DFT results

A Ga atom (neighbours O at 1.84, 1.84 and 1.85 Å; nearest metal Ga at 3.03 Å; 1.67 Å from the defect) with the most spin in its sphere at an O vacancy (charge +1; the missing O was bonded to 3 Ga; nearest metals Ga at 1.7 Å, Ga at 1.9 Å, Ga at 2.1 Å, Ga at 3.0 Å and Ga at 3.5 Å) in Ga2O3 with an amorphous structure was studied in LAK on r2SCAN geometries (remark: not checked against measurements; a learned potential made the glass; the isotropic part lacks core polarization; this form is never the stable one in HSE06), where its isotropic ⁶⁹Ga hyperfine coupling equals 1723 MHz, its principal ⁶⁹Ga hyperfine value (smallest in size) equals 1656 MHz, its principal ⁶⁹Ga hyperfine value (middle in size) equals 1659 MHz and its principal ⁶⁹Ga hyperfine value (largest in size) equals 1854 MHz.

A Ga atom (neighbours O at 1.88, 1.91, 1.96 and 2.04 Å; H at 1.71 Å; nearest metal Ga at 2.89 Å; 1.71 Å from the defect) at an O vacancy holding one H (charge 0; as H on metal; the missing O was bonded to 3 Ga; nearest metals Ga at 1.7 Å, Ga at 1.9 Å, Ga at 2.1 Å, Ga at 3.4 Å and Ga at 3.5 Å) in amorphous Ga-Zn-O with Ga:Zn = 5:1 was studied in LAK on r2SCAN geometries (remark: not checked against measurements; a learned potential made the glass; it may ionize in a larger cell; the isotropic part lacks core polarization; this form is never the stable one in HSE06), where its isotropic ⁶⁹Ga hyperfine coupling equals 711 MHz, its principal ⁶⁹Ga hyperfine value (smallest in size) equals 677 MHz, its principal ⁶⁹Ga hyperfine value (middle in size) equals 680 MHz and its principal ⁶⁹Ga hyperfine value (largest in size) equals 777 MHz.

Within HSE06 on r2SCAN geometries, the metal with the most spin at an O vacancy holding one H (charge 0; with one electron trapped on metals) in amorphous InGaZnO4 of low density (5.24 g/cm³) (remark: not checked against measurements; a learned potential made the glass; this method's Ga and In couplings were 30 to 70% too small in two measured radicals; the isotropic part lacks core polarization; such forms are almost never the stable ones; most sites may ionize in a larger cell; some sites aren't minima in HSE06) is found to have an isotropic ⁶⁹Ga hyperfine coupling (mean over 5 sites where that is Ga) of 1923 MHz, an isotropic ⁶⁹Ga hyperfine coupling (lowest of 5 sites where that is Ga) of 911 MHz, an isotropic ⁶⁹Ga hyperfine coupling (highest of 5 sites where that is Ga) of 4183 MHz and a scatter (1σ) of the isotropic ⁶⁹Ga hyperfine coupling (over 5 sites where that is Ga) of 1318 MHz.